First-principles data

We ran r2SCAN on the (100) surface of HfNb3N4 (Imm2) (4.5 Å film) and found that its density of states within about 0.2 eV of the Fermi energy is 0.617 states/eV per atom.
When a 2D form of GeBi2Se4 (R3m, #160) (1L) is calculated with HSE03, the calculated bandgap is 0.29 eV.